Computed values

* ZrBr2Cl2 in P2: DFT-LDA (remark: doubtful: it includes the strain energy of another functional's geometry) formation energy per atom -1.85 eV atom⁻¹
* Sr2AgO4 in I4/mmm: MACE-MPA-0 (machine-learned potential) formation energy per atom -1.72 eV atom⁻¹
* trigonal Hf2SSe2Te in #156: r²SCAN+D3(BJ) formation energy per atom -1.48 eV atom⁻¹
* monoclinic SnGeTe2(11-20) in #12, 6.5 Å thick film: DFT-LDA (remark: doubtful: the cells may differ in a second way, such as a distortion that only some of them made, so their differences needn't come from the stated change) workfunction 4.63 eV
* tetragonal Nb5Te4 in #87: PW91 theoretical band-gap energy 0.00 eV
* monoclinic Ni4SiGe3 in #6: rev-vdW-DF2 D(E) averaged from about 0.4 eV below to about 0.4 eV above EF 0.327 states/eV per atom
* KSb in P21/c, (010) surface, 7.1 Å film: GGA-PBE average nearest-neighbor distance 3.147 Å, height difference between the highest and lowest nuclei in the film 5.765 Å, shortest interatomic contact 2.736 Å
* hexagonal LiC6 in #191: DFT-LDA D(E) averaged from about 0.2 eV below to about 0.2 eV above EF 0.159 states/eV per atom